Calculated properties

formula & functional & remark & supersaturation expressed as a chemical potential difference [eV] \\
\hline
CuAlS2, doped with 10^18.5 cm⁻³ Li, grown at 650 °C with anion share 1 and copper share 0.75 & VASP (PBEsol with hybrid band edges) & - & -0.835 \\
GaAs, doped with 10^20.2 cm⁻³ Zn, grown at 1000 °C with anion share 0.55 and 10^−2 bar of hydrogen, annealed at 500 °C & HSE (33% exact exchange) defect and phase energies in mass action & - & -0.0359 \\
CuGaS2, doped with 10^18.5 cm⁻³ Be, grown at 950 °C with anion share 1 and copper share 1 and 10^−1.5 bar of hydrogen, annealed at 375 °C & VASP (PBEsol) & hydrogen from H2 or its compound with the anion, whichever gives it the lower chemical potential & -0.565 \\
CuGaSe2, doped with 10^16 cm⁻³ Zn, grown at 950 °C with anion share 1 and copper share 1 & VASP (PBEsol) & - & -1.45 \\